DFT results

compound  symmetry  system  method  remark  result
In5GaSb6  No. 1  -  HSE06  -  calculated largest spacing between adjacent energy levels near the Fermi level 0.391 eV; calculated electronic gap between occupied and empty levels 0.391 eV
CaHfN2  No. 166  Cd(Ca), sublattice concentration 1/16  optB88-vdW  doubtful: it includes the strain energy of another functional's geometry  ΔE_sub 3.45 eV
Pt3Cu2Al10  No. 12  V(Cu)^0, 45-atom host supercell, chemical potentials taken from the elemental phases  SOGGA  doubtful: it includes the strain energy of another functional's geometry  ΔE_f 1.50 eV
Nb5VCr2  No. 5  -  PBEsol  -  v_L (polycrystal) 5.406 km s⁻¹; v_t (polycrystal) 2.045 km s⁻¹; Debye temperature from elastic constants 277.6 K
Ta2MoSi2  No. 127  -  PBEsol  -  formation energy from the elements -0.54 eV per atom
Li5Cu  Amm2  -  PET-MAD-S 1.6 (machine-learned potential)  -  formation energy from the elements 0.05 eV per atom
ordered CdS0.625Se0.125Te0.25  No. 25  -  r2SCAN+D4  -  calculated largest spacing between adjacent energy levels near the Fermi level 0.963 eV; calculated electronic gap between occupied and empty levels 0.963 eV
V2SnO6  No. 162  Sn(i)^0, cell size N_atoms = 27  PBEsol+SOC  -  D(E) averaged from about 0.4 eV below to about 0.4 eV above E_F 0.485 states/eV per atom; largest single-atom μ_orb (magnitude) 0.018 μ_B
orthorhombic zinc silicon nitride  -  Cu(Zn), sublattice concentration 1/8  r2SCAN+D4  -  net spin magnetization integrated over the cell 1 μ_B; max. atomic spin moment m_s 0.563 μ_B
HfTa2VC3  R3m  neutral Hf-on-V antisite, 28-atom cell  MS1  -  D(E) averaged from about 0.4 eV below to about 0.4 eV above E_F 0.507 states/eV per atom
potassium hexafluoroarsenate (KAsF6)  No. 12  (0 0 1)-oriented surface, 12.6 Å thick film  LDA  -  EA 4.33 eV
Hf2AlSi2 (1 0 0)  No. 71  5.7 Å thick film  r2SCAN  -  workfunction 4.38 eV
Heusler MnCo2Sn  -  Ga(Sn), 25% Ga-doped  HSE06  -  D(E) averaged from about 0.4 eV below to about 0.4 eV above E_F 0.463 states/eV per atom; degree of spin polarisation around E_F -53.57 %; net spin magnetization integrated over the cell 30.55 μ_B; max. atomic spin moment m_s 4.185 μ_B
Al3N2P  Cm  Si substituting for Al (site 5 of 6), 1 in 36  r2SCAN+D3(BJ)-ATM+SOC  doubtful: the cell isn't fully relaxed  ΔE_sub 1.40 eV
In2GaP2Sb (1 0 0)  No. 119  6.3 Å thick film  LDA  doubtful  workfunction 4.78 eV
Ca2HfPbO6  P21/c  (010) surface, 5.8 Å film  HSE06  -  mean distance to the closest neighbouring atom 2.066 Å; extent of the slab's atomic coordinates along the surface normal 4.979 Å; shortest interatomic contact 1.928 Å